{"formula": "amorphous Si3N4 with 4.3 NH2 and 4.3 NH per 100 Å² of surface", "case": "reaction [C6H4N3]* + HfCl4 → Cl* + [C6H4N3]HfCl3 at a full inhibitor layer of benzotriazole (bound by benzotriazole + NH2* → C6H4N3* + NH3; 3.4 per nm²), less one molecule per cell,, cell footprint 1.16 nm², gas pressure set to 10 Pa", "xc": "transition-state theory on optB88-vdW//r2SCAN+rVV10", "remark": "not checked against measurements; its edge-sharing tetrahedra may be unusually reactive; one patch of a glass that a learned potential made; the slab has a lower form; with estimated vibrations", "kB T² d ln k_des/dT for the gaseous product at 250 °C [eV]": 1.40, "base-10 logarithm of the product desorption rate constant in s⁻¹ at 250 °C": 6.9}